First-principles data

r²SCAN gives Co4Al3Si [R3, #146] an electronic DOS in a window of about ±0.2 eV centered on the Fermi energy of 0.757 states/eV per atom.